Calculated properties

- gas-phase conversion of WCl₅F to WCl₄F₂ via protonolysis by HF with release of HCl: ωB97X-D3(BJ) W-F distance (new bond, first product) 1.84 angstrom, Mayer bond order of the new W-F bond in the first product 1.10, Hirshfeld charge of W in the first product 0.70 e, r(H–Cl) for the bond formed in the second product 1.28 angstrom, Mayer bond order of the second product's new hydrogen–chlorine bond 0.99